antifluorite potassium sulfide by r2SCAN+rVV10 => density 1.84 g/cm³, energy above competing phases -173 meV/atom, cohesive energy 2.91 eV/atom; vs experiment: density 1.805 g/cm³ (C1 (antifluorite)), cohesive energy 2.89 eV per atom (heats of formation)